First-principles data

| Crystal | Symmetry | System | Theory | Remark | Result |
|---|---|---|---|---|---|
| TaW₂ReS₈ | Cm | +1% [001] uniaxial strain | rev-vdW-DF2 | - | DOS near EF (about ±0.4 eV) 0.373 states/eV per atom; strain-induced change in total energy 1.014 meV per atom; uniaxial stress (tension positive) 1.907 GPa |
| Au₃AgIn₃Bi₂ | C222₁ | - | r²SCAN | - | DOS near EF (about ±0.4 eV) 0.347 states/eV per atom |
| TaRuCoGa | F4̄3m | - | SOGGA | - | DOS near EF (about ±0.4 eV) 0.593 states/eV per atom; spin polarization near the Fermi level 39.79 %; maximum local spin moment 0.800 Bohr magnetons |
| Mg₃Y₂Lu₂Co₂ | Pm | - | r2SCAN+rVV10 | - | DOS near EF (about ±0.4 eV) 0.819 states/eV per atom |
| Cr₅NiTe₈ | P2/m | -1% (001) biaxial strain | PBEsol | - | DOS near EF (about ±0.4 eV) 0.509 states/eV per atom; spin polarization near the Fermi level 35.02 %; maximum local spin moment 2.988 Bohr magnetons; strain-induced change in total energy 1.427 meV per atom; mean in-plane normal stress in the tension-positive convention -0.964 GPa |
| Sr3Ga2Se6 | I4/mmm | - | r²SCAN | - | DOS near EF (about ±0.4 eV) 0.193 states/eV per atom |
| Cu₄AlInS₆ | Cm | +1% [001] uniaxial strain | HISS | - | DOS near EF (about ±0.4 eV) 0.375 states/eV per atom; strain-induced change in total energy 0.425 meV per atom; uniaxial stress (tension positive) 0.780 GPa |
| Ni₈B₃C | P422 | +1.2% (110) biaxial strain | MS-B86bl | - | DOS near EF (about ±0.4 eV) 0.615 states/eV per atom |
| Zr₃NiLiCuAl₃ | P6̄2c | at 3 GPa | PBEsol | - | DOS near EF (about ±0.4 eV) 0.637 states/eV per atom |
| Au8Zn2Al | C2/m | -3% biaxial strain in the (100) plane | r²SCAN | - | DOS near EF (about ±0.4 eV) 0.259 states/eV per atom; mean in-plane normal stress in the tension-positive convention -2.956 GPa |
| CrRh₂Pb | I4/mmm | +2% (001) biaxial strain | LDA (VWN) | - | DOS near EF (about ±0.4 eV) 0.782 states/eV per atom; maximum local spin moment 2.931 Bohr magnetons |
| MgMnSe₂ | P4/mmm | at 2.5 GPa | LDA | not the ground state | DOS near EF (about ±0.4 eV) 0.432 states/eV per atom; spin polarization near the Fermi level -22.64 %; maximum local spin moment 3.843 Bohr magnetons; magnetocrystalline anisotropy K per atom (K > 0 for an easy axis) -0.018 meV per atom; magnetocrystalline anisotropy energy density (positive for an easy axis) -0.163 MJ/m³; local orbital moment on the most magnetic species 0.029 Bohr magnetons |
| Ni8AgAl3 | P-6m2 | - | r²SCAN | doubtful: the average over energy may be far from the value at the Fermi level itself, and can even change the other way | DOS near EF (about ±0.4 eV) 0.845 states/eV per atom |
| Lu₂NO | P4/mmm | - | PBEsol | - | DOS near EF (about ±0.4 eV) 0.213 states/eV per atom; energy relative to the R3̄m ordering 29.78 meV per atom |
| Ge₅Si₇C₄ | Pm | at 10 GPa | TM | - | DOS near EF (about ±0.4 eV) 0.108 states/eV per atom |
| HfScIr₂ | P4₂/mmc | +2.4% [100] uniaxial strain | r²SCAN | doubtful: the cells may differ in a second way, such as a distortion that only some of them made, so their differences needn't come from the stated change | DOS near EF (about ±0.4 eV) 0.527 states/eV per atom |
| Y4Hf2As5P | Cm | +2.4% uniaxial strain along [010], other dimensions held | BEEF-vdW | - | DOS near EF (about ±0.4 eV) 0.297 states/eV per atom |
| HfWSi₂C₄ | P3m1 | P3m1 ordering, 20% unlike pairs | HSE06 | - | DOS near EF (about ±0.4 eV) 0.255 states/eV per atom |
| TaNbO4 | Pmn21 | at 20 GPa | LDA | - | DOS near EF (about ±0.4 eV) 0.366 states/eV per atom |
| Ga₇N₃As₄ | R3m | at 4 GPa | PBEsol | - | DOS near EF (about ±0.4 eV) 0.081 states/eV per atom |
| MnNiCd₆ | I4/mmm | at 12 GPa | OFR2 | - | DOS near EF (about ±0.4 eV) 0.402 states/eV per atom; maximum local spin moment 3.286 Bohr magnetons |
| TiNbCu₄Al₂ | P4/mmm | +2% (001) biaxial strain | vdW-DF-cx | - | DOS near EF (about ±0.4 eV) 0.621 states/eV per atom; spin polarization near the Fermi level 1.83 %; maximum local spin moment 0.594 Bohr magnetons |
| Cu₉Zn₂ | C2/m | - | vdW-DF-cx | - | DOS near EF (about ±0.4 eV) 0.285 states/eV per atom |
| Zr₃TiSe₂Te₆ | P2/m | - | LDA | - | DOS near EF (about ±0.4 eV) 0.374 states/eV per atom |